Calculated properties

an isolated pair of neutral Na and Sr atoms, lowest electronic state found, relative to the separate atoms by scalar-relativistic r²SCAN (remark: not checked against measurements) -> energy relative to the separated atoms at R = 1.8 Å 6.136 eV, energy relative to the separated atoms at R = 2 Å 3.671 eV, energy relative to the separated atoms at R = 2.2 Å 2.345 eV, energy relative to the separated atoms at R = 2.4 Å 1.556 eV, energy relative to the separated atoms at R = 2.6 Å 0.985 eV, energy relative to the separated atoms at R = 2.8 Å 0.483 eV
a-In–Ga–Zn–O with cation ratio In:Ga:Zn = 10:1:1, O atom (bonded to 2 In and 1 Ga; 2.56 Å from the defect) at an O vacancy holding one H (charge +1; as H on metal; the missing O was bonded to 3 In; nearest metals In at 2.0 Å, In at 2.3 Å, In at 2.4 Å, In at 3.1 Å and In at 3.6 Å) by HSE06 on r²SCAN geometries (remark: such values missed their lab check; a learned potential made the glass) -> NQCC C_Q for ¹⁷O 3.92 MHz
iPrOH adsorbed on 4H-SiC(0001), with one H on each top Si atom, coverage 1.02 per nm², intact by r²SCAN+rVV10 -> surface preparation energy (distortion to the adsorption geometry) 0.00 eV, deformation energy of the adsorbate 0.00 eV, interaction energy between the deformed adsorbate and the deformed surface -0.25 eV, adsorption energy contribution from nonlocal vdW correlation -0.19 eV
t-phase Hf0.5Zr0.5O2 (space group P42/nmc) with 18.8 cation% Si, stress-free, Hf13Zr13Si6O64 SQS supercell, one configuration by r²SCAN+rVV10 (remark: the tetragonal cell is distorted, and is tetragonal only on average) -> calculated density 7.464 g/cc
gas-phase reaction SnMe3(nPr) → SnHMe3 + propene by CCSD(T)//PBE0-D3(BJ) (remark: not checked against measurements) -> ΔH‡_298K for a single step 315.2 kJ mol⁻¹
transition state for diffusion of N into the ferromagnetic Co(0001) surface, nitrogen coverage 2.1 nm⁻², connecting the most favorable sites on the surface and at most 2.15 Å beneath it by rev-vdW-DF2 -> height of the nitrogen atom over the uppermost atoms of the pristine surface -0.06 angstrom, nearest-neighbor N–Co distance 1.70 angstrom, net charge on nitrogen (Bader partitioning) -0.95 e, change in the slab's magnetic moment -2.6 μB
zinc blende SiGe, carbon interstitial, an ordered alloy, charge +1, spin 1/2, about C2v symmetry, nucleus: Si with 1 C at 1.84 Å and 3 Ge at 2.38 to 2.52 Å, 1.84 Å from the atom with the most spin, mean of 2 alike by DD-PBE0 on HSE06 geometries (remark: sensitive to the k-mesh; rough, as it's sensitive to the k-mesh; the isotropic part lacks core polarization) -> Si-29 contact hyperfine constant 22.6 MHz, silicon-29 dipolar hyperfine coupling constant (A∥ − A_iso)/2 -0.01 MHz
gaseous MoH⁻, quintet, anion of: molybdenum monohydride by PBE0-D3(BJ)//ωB97X-D3(BJ) (remark: a ground state's spin is unsure) -> electronic energy difference E(septet) − E(quintet) -0.04 eV
gas-phase reaction Ge(OMe)4 + HF → GeF(OMe)3 + MeOH by transition-state theory on r²SCAN-D4//PBE0-D3(BJ) (remark: not checked against measurements; the barrier from the reactants' complex may be much higher) -> log10 of the pseudo-first-order rate constant in s⁻¹ at 100 Pa of co-reactant and 200 °C 1.5, log10 of the pseudo-first-order rate constant in s⁻¹ at 100 Pa of co-reactant and 300 °C 1.7, log10 of the pseudo-first-order rate constant in s⁻¹ at 100 Pa of co-reactant and 400 °C 1.8
gas-phase reaction NbBr3 → NbBr2 + Br by a collision-limit estimate on PBE0-D3(BJ) (remark: not checked against measurements) -> log10 of an upper bound on the high-pressure rate constant in s⁻¹ at 200 °C -23.1, log10 of an upper bound on the high-pressure rate constant in s⁻¹ at 300 °C -16.2, log10 of an upper bound on the high-pressure rate constant in s⁻¹ at 400 °C -11.4
amorphous Si3N4 with NH2 and NH surface densities of 4.3 and 4.3 nm⁻², respectively, surface N atom (bonded to 2 H and 2 Si; donating an H bond to Cl; 1.0 Å below the adsorbate-free surface's top heavy atom) beside reacted HCl (split into Cl (with no bond to the surface) and H (on N)), surface concentration Γ = 0.86 nm⁻² by r²SCAN on r²SCAN+rVV10 geometries (remark: one small patch, and a learned potential made the glass; the surface is metastable, as it has a lower form; other products may be lower) -> ground-state QTAIM charge of N -1.79 e, net Bader charge of the core-ionized nitrogen atom, core-hole charge included -1.53 e
YAl3N4 (Cm), Cu on Al's site, an ordered alloy, on the 2a site with 4 N neighbours at a mean 1.96 Å by DD-RSH-CAM (remark: less sure for a partly filled d or f shell; this method missed its lab check) -> (3+/−) transition level above the valence band 1.13 eV, (3+/−) transition level below the conduction band 3.14 eV, (−/2−) double acceptor level above the valence band 3.41 eV, (−/2−) double acceptor level below the conduction band 0.86 eV
gaseous IrCl3(NH2), name: amidotrichloroiridium by CCSD(T)//ωB97X-D3(BJ) (remark: not checked against measurements) -> adiabatic ionization energy 8.97 eV, electron affinity (vertical) 3.45 eV
Hf1 O4 Zr1 (Pc, no. 7), silicon–oxygen complex (Si(Hf)–O(i)), polar orthorhombic phase, Hf and Zr in alternate (001) planes, charge -2, on the O site with 2 Hf at 2.04 to 2.13 Å and 1 Zr at 2.17 Å and the O site with 2 Zr at 2.03 to 2.16 Å and 1 Hf at 2.13 Å, atom: Si with 4 O at 1.66 to 1.70 Å, part of the defect by PBEsol ΔSCF on r²SCAN geometries (remark: such values missed their lab check; the frozen core may make Si's shifts 10 to 20% too large) -> Si 2p binding energy minus that of silicon substituting for hafnium in charge state 0 -0.58 eV
the reaction MoH2(Cp)* → MoH2* + (Cp)* on Mo/N-terminated β-Mo2N(001) by RPBE//rev-vdW-DF2 (remark: no saddle, and the path may rise further) -> maximum energy along the proposed reaction path, relative to the adsorbed reactant 1.45 eV
H-covered (000-1) surface of GaN, neutral C atom on N's site, 3/4 ML H, 1.05 nm² supercell by r²SCAN+rVV10 (remark: this method missed its lab check; the polar slab has an unscreened field) -> segregation energy from the fifth atomic layer to the top atomic layer (a covered site) (negative if favourable) -0.52 eV, segregation energy from the fifth atomic layer to the top atomic layer (a threefold site) (negative if favourable) -0.79 eV, segregation energy E_seg in the third atomic layer relative to the fifth (negative if favourable) -0.26 eV
interstitial H in amorphous In-Ga-O with an In/Ga atomic ratio of 1/1, hydroxyl form, q = +1, O bound to Ga/In at 1.93/2.12 Å, next-closest O to H 1.77 Å away by r²SCAN (remark: a learned potential made the glass; this method's wavenumbers just missed their lab check) -> harmonic vibrational frequency of the O-H stretch 3194 cm^-1, O-H bond length 0.993 angstrom, Bader net charge on hydrogen 0.62 e
zinc blende ZnSe, zinc-site chromium by HSE (remark: less sure for a partly filled d or f shell; the host's gap may be too narrow; this method missed its lab check) -> (+/0) donor level above the valence band 0.49 eV, donor ionization energy (+/0) 1.93 eV, acceptor ionization energy (0/−) 2.14 eV, (0/−) acceptor level below the conduction band 0.28 eV [experiment: ZnSe (F-43m): defect level above the valence band 0.44 eV (for Cr, single donor (0/+)), defect level above the valence band 2.24 eV (for Cr, single acceptor (0/-), optical value), defect level above the valence band 2.26 eV (for Cr, acceptor (-/0), substitutional on cation site)]
pre-reactive complex for the protonolysis reaction HfF4 + HCOOH → Hf(HCOO)F3 + HF in the gas phase, multiplicity: singlet by r²SCAN-D4//ωB97X-D3(BJ) (remark: not checked against measurements) -> enthalpy relative to the separated reactants at 298 K -98.2 kJ mol⁻¹
Mo(CH3)(ads) on Mo(110) by optB88-vdW//rev-vdW-DF2 (remark: the same calculation in rev-vdW-DF2 missed its lab check) -> ΔEf (vs. Mo(s), CH4(g), H2(g)) 1.29 eV
gaseous AlH(NH2)2, name: diamidohydridoaluminium by B2GP-PLYP-D3(BJ)//ωB97X-D3(BJ) (remark: not checked against measurements) -> adiabatic ionization energy 9.17 eV
Ir (Fm-3m), O trapped at a vacancy, vacancies in equilibrium, under 1 bar each of H2O and H2, if no compound forms by r²SCAN (remark: not checked against measurements) -> log₁₀ ceq (dissolved O atoms per host atom, T = 100 °C) -57.7, log₁₀ ceq (dissolved O atoms per host atom, T = 400 °C) -32.6, log₁₀ ceq (dissolved O atoms per host atom, T = 800 °C) -20.8
ZB AlN containing 4.17% magnesium and 2.08% tantalum (cation basis), stress-free, Al45Mg2TaN48 SQS supercell, one configuration by r²SCAN (remark: not checked against measurements) -> total energy relative to the wurtzite structure 62.8 meV per formula unit
wurtzite CdSe, 180° domain wall, (21-30) wall plane, at +3% biaxial strain transverse to the polar axis, IDB* domain wall, kink-to-kink distance 2½ cells, step carried by the kinks already present by r²SCAN+rVV10 (remark: not checked against measurements) -> domain wall energy per unit area 91.2 mJ/m², domain-wall motion barrier per unit wall area 45.3 mJ/m², Ec for barrierless motion of the whole domain wall (0 K) 14 MV/cm, ΔP between the adjacent domains 88.8 μC cm⁻²